DFT results

Task: estimate the LDA result for Al substituting for Zn in La6ZnBi2 (P-62m) (25% Al).
Answer: density of states within about 0.4 eV of the Fermi energy 1.312 states/eV per atom

Q: What does optB88-vdW give for BaAuAl2Ge (I4mm)?
A: The density of states within about 0.4 eV of the Fermi energy is 0.321 states/eV per atom.

Q: What does PBEsol give for F substituting for O (site 3 of 3) in Ba2YFe3O8 (P4/mmm) (12.5% F) (remark: not the ground state)?
A: The density of states within about 0.4 eV of the Fermi energy is 0.426 states/eV per atom, the electron spin polarization in an energy window around EF is -62.13 %, the net μ_spin per cell is 11.85 Bohr magnetons and the maximum site-projected spin moment is 3.360 Bohr magnetons.

Task: estimate the PBEsol result for Ca2PtSi (R3m).
Answer: density of states within about 0.4 eV of the Fermi energy 0.674 states/eV per atom

Q: What does r2SCAN+SOC give for a neutral Ca-on-Rh antisite in Ca2RhPdSn4 (Amm2) (32-atom cell)?
A: The density of states within about 0.4 eV of the Fermi energy is 0.383 states/eV per atom.

Task: estimate the HSE06 result for a Hg_Au center (14-fold site) in Mg2Au3Ag3 (Immm, #71) (on 1 of 12 sublattice sites).
Answer: density of states within about 0.4 eV of the Fermi energy 0.249 states/eV per atom

Task: estimate the rev-vdW-DF2 result for Ta4Mo3 (P6/mmm, #191).
Answer: density of states within about 0.4 eV of the Fermi energy 0.849 states/eV per atom

Q: What does r2SCAN give for a Cu_Ni center (site 5 of 5) in Fe3Co2Ni5 (P3m1, #156) (20% Cu doping)?
A: The density of states within about 0.4 eV of the Fermi energy is 0.909 states/eV per atom, the electron spin polarization in an energy window around EF is -70.07 %, the net μ_spin per cell is 14.67 Bohr magnetons and the maximum site-projected spin moment is 2.770 Bohr magnetons.

Task: estimate the vdW-DF-C09 result for CrSb3Se8 (R-3m, #166).
Answer: density of states within about 0.4 eV of the Fermi energy 0.328 states/eV per atom, electron spin polarization in an energy window around EF -1.90 % and maximum site-projected spin moment 2.470 Bohr magnetons

Q: What does vdW-DF3-opt1 give for Ag5Pb2O6 (P-31m, #162)?
A: The density of states within about 0.4 eV of the Fermi energy is 0.111 states/eV per atom.

Task: estimate the MS-B86bl result for a S_Se center in In3Se2 (R-3m, #166) (on 1 of 14 sublattice sites).
Answer: density of states within about 0.4 eV of the Fermi energy 0.252 states/eV per atom

Q: What does PBEsol give for a neutral Fe vacancy in Sc5Fe2Cu (Fmmm) (32-atom cell)?
A: The density of states within about 0.4 eV of the Fermi energy is 1.069 states/eV per atom.

Task: estimate the HISS result for Fe4PdPt4 (I4/mmm, #139) (remark: doubtful: the cells may be in different spin or electronic states, so their differences needn't come from the stated change).
Answer: density of states within about 0.4 eV of the Fermi energy 0.257 states/eV per atom, electron spin polarization in an energy window around EF -33.27 % and maximum site-projected spin moment 3.579 Bohr magnetons

Q: What does BEEF-vdW give for IrSn (P-3m1, #164)?
A: The density of states within about 0.4 eV of the Fermi energy is 0.423 states/eV per atom.

Q: What does PBEsol give for a Rh_Ir center in MoIrCo2 (P4/mmm, #123) (on 1 of 8 sublattice sites)?
A: The density of states within about 0.4 eV of the Fermi energy is 1.000 states/eV per atom, the electron spin polarization in an energy window around EF is 2.76 %, the net μ_spin per cell is 4.864 Bohr magnetons and the maximum site-projected spin moment is 0.375 Bohr magnetons.

Task: estimate the r2SCAN result for Hf2NbCr2C5 (R3m).
Answer: density of states within about 0.4 eV of the Fermi energy 0.292 states/eV per atom, electron spin polarization in an energy window around EF 35.74 % and maximum site-projected spin moment 2.153 Bohr magnetons

Task: estimate the HSE06 result for a neutral V_Si center (site 1 of 3) in Ca2Ni3ZnSi4 (P-4m2, #115) (30 atoms per supercell).
Answer: density of states within about 0.4 eV of the Fermi energy 0.364 states/eV per atom

Q: What does r2SCAN give for Ba2CoPtO6 (Fm-3m, #225) (remark: not the ground state)?
A: The density of states within about 0.4 eV of the Fermi energy is 0.507 states/eV per atom, the electron spin polarization in an energy window around EF is -91.21 % and the maximum site-projected spin moment is 2.955 Bohr magnetons.

Task: estimate the PBEsol result for a Li_Pd center in Nb2Pd (P4/nmm, #129) (on 1 of 8 sublattice sites).
Answer: density of states within about 0.4 eV of the Fermi energy 0.826 states/eV per atom

Q: What does r2SCAN give for an In_Al center in Zr3CuAl3Si2 (P31m, #157) (on 1 of 9 sublattice sites)?
A: The density of states within about 0.4 eV of the Fermi energy is 0.370 states/eV per atom.

Task: estimate the r2SCAN+SOC result for BaBi3 (Pm-3m) (remark: doubtful).
Answer: density of states within about 0.4 eV of the Fermi energy 0.655 states/eV per atom

Task: estimate the LDA result for a neutral Pd vacancy in Pt3Pd2Zn4 (P-3m1) (36-atom cell).
Answer: density of states within about 0.4 eV of the Fermi energy 0.315 states/eV per atom

Q: What does HSE12 give for Ti2MoAlC2 (P63mc, #186)?
A: The density of states within about 0.4 eV of the Fermi energy is 0.233 states/eV per atom.

Q: What does MS-PBEl give for a Zn_Pd center in Ti6PdAu (Pm-3, #200) (on 1 of 4 sublattice sites)?
A: The density of states within about 0.4 eV of the Fermi energy is 1.124 states/eV per atom.

Q: What does HSE06 give for a neutral Al_i center in BaAuAl6 (P4/mmm, #123) (32 atoms per supercell)?
A: The density of states within about 0.4 eV of the Fermi energy is 0.233 states/eV per atom.

Task: estimate the r2SCAN result for TiNbCo2Si2 (Cm).
Answer: density of states within about 0.4 eV of the Fermi energy 0.573 states/eV per atom and mixing enthalpy with respect to R-3m NbCoSi and R-3m TiCoSi -2.758 meV/atom

Q: What does MS-B86bl give for a neutral v_Ti center (site 2 of 5) in Ti5V3C4 (Cm, #8) (36 atoms per supercell)?
A: The density of states within about 0.4 eV of the Fermi energy is 0.743 states/eV per atom.

Task: estimate the r2SCAN result for Ga6N5As (Cm, #8).
Answer: density of states within about 0.4 eV of the Fermi energy 0.035 states/eV per atom

Q: What does BEEF-vdW give for a neutral V_Ni center (site 1 of 4) in Zr2CoNi9 (P4/mmm, #123) (48 atoms per supercell)?
A: The density of states within about 0.4 eV of the Fermi energy is 0.761 states/eV per atom, the electron spin polarization in an energy window around EF is -57.73 %, the net μ_spin per cell is 15.36 Bohr magnetons and the maximum site-projected spin moment is 1.984 Bohr magnetons.

Q: What does PBEsol give for Pd substituting for Pt (next to 6 Mg and 3 Sc) in MgScPt (P31m) (1 in 18)?
A: The density of states within about 0.4 eV of the Fermi energy is 0.769 states/eV per atom.

Q: What does r2SCAN+SOC give for an Au_Mo center in Mo2GaC MAX phase (on 1 of 16 sublattice sites)?
A: The density of states within about 0.4 eV of the Fermi energy is 0.516 states/eV per atom.

Q: What does r2SCAN+rVV10 give for a Co_W center in WAl5 (P6322, #182) (12.5% Co doping)?
A: The density of states within about 0.4 eV of the Fermi energy is 0.222 states/eV per atom.